Crystal & System & Method & Remark & Result \\
\hline
hydroxylated alpha-phase Al$_2$O$_3$ (0001) with 15.3 × 10¹⁴ bridging OH groups per cm² & surface O atom (bonded to H and Al, and to Ga of the adsorbate; donating 2 H bonds to O; 0.2 Å above the adsorbate-free surface's top heavy atom) beside intact adsorbed GaBr3, coverage 0.73 × 10¹⁴ cm⁻² & r2SCAN on r2SCAN+rVV10 geometries & - & O Bader charge (ground state) -1.44 e; QTAIM charge of O in the presence of the core hole, including the hole's charge -0.91 e \\
hydroxylated monoclinic HfO2(-111), with 2.3 terminal OH and 2.3 bridging OH per nm² & surface O atom (bonded to 3 Hf, and to Si of the adsorbate; 1.3 Å below the adsorbate-free surface's top heavy atom) beside the adsorbed product of the step O-Si(OEt)3* + H2O → O-Si(OH)(OEt)2* + EtOH (earlier: Si(OEt)4 binds at O-H and loses OEt as EtOH), coverage 0.76 per nm² & r2SCAN on r2SCAN+rVV10 geometries & the product may have lower forms & O Bader charge (ground state) -1.44 e; QTAIM charge of O in the presence of the core hole, including the hole's charge -0.87 e \\
hydroxylated anatase TiO2(001), with 4.7 terminal OH per nm² & O atom (bonded to C, and to Ti of the surface) of intact adsorbed butanal, coverage 0.78 per nm² & r2SCAN on r2SCAN+rVV10 geometries & the real surface's full reconstruction is left out; at best metastable, as a reacted form is lower; a bond of the surface opens & O Bader charge (ground state) -1.22 e; QTAIM charge of O in the presence of the core hole, including the hole's charge -0.73 e; number of electrons gained by the adsorbate on core-hole formation from Bader analysis, which overestimates the charge transfer 0.36 \\
hydroxylated monoclinic ZrO$_2$($\bar{1}$11) slab carrying 2.3 terminal OH groups, 2.3 bridging OH groups and 2.3 H$_2$O molecules per square nanometer of surface & surface O atom (bonded to H and Zr, and to Zn of the adsorbate; level with the adsorbate-free surface's top heavy atom) beside the adsorbed product of the step O-H* + ZnEt2 → O-ZnEt* + C2H6, coverage 0.75 × 10¹⁴ cm⁻² & r2SCAN on r2SCAN+rVV10 geometries & the product may have lower forms & O Bader charge (ground state) -1.30 e; QTAIM charge of O in the presence of the core hole, including the hole's charge -0.81 e \\
hydroxylated hexagonal La$_2$O$_3$(0001) (10.0 OH/nm²) & O atom (in C8H20N2OTa; bonded to H and Ta; accepting an H bond from O) of the adsorbed product of the step O-Ta(NtBu)(NEt2)2* + H2O → O-Ta(NtBu)(NEt2)(OH)* + HNEt2 (earlier: Ta(NtBu)(NEt2)3 binds at O-H and loses NEt2 as HNEt2), coverage 0.83 × 10¹⁴ cm⁻² & r2SCAN on r2SCAN+rVV10 geometries & one of several forms of this termination; the surface is metastable, as it has a lower form; the product may have lower forms; a little less sure, as it converged slowly & QTAIM charge of O in the presence of the core hole, including the hole's charge -0.80 e; number of electrons gained by the adsorbate on core-hole formation from Bader analysis, which overestimates the charge transfer 0.17 \\
α-cristobalite SiO$_2$(101) with 4.9 Q³ silanols/nm² & surface O atom (bonded to Si, and to Zr of the adsorbate; 0.2 Å below the adsorbate-free surface's top heavy atom) beside the adsorbed product of the step O-Zr(C5H5)(NMe2)2* + O3 → O-Zr(NMe2)2(C5H5O3)* (earlier: ZrCp(NMe2)3 binds at O-H and loses NMe2 as HNMe2), coverage 0.61 × 10¹⁴ cm⁻² & r2SCAN on r2SCAN+rVV10 geometries & the product may have lower forms & O Bader charge (ground state) -1.50 e; QTAIM charge of O in the presence of the core hole, including the hole's charge -0.86 e \\